Computed values

Compound; System; Theory; Remark; Bader charge of K [e]; Net spin moment [μB]
interstitial K in p-OSG (SiCOH), CH3/Si = 2/3; net charge +1, mean of per-cell minimum-energy sites; r²SCAN; the glass is a bond-switching model; 0.91; 0